According to r2SCAN, Li2Au2SnPbO4 [C2] has an E_form of -1.10 eV/atom.
At the TM level, monoclinic GaGe2In2S6Sc [C2] (remark: doubtful: it includes the strain energy of another functional's geometry) shows an E_form of -0.66 eV/atom.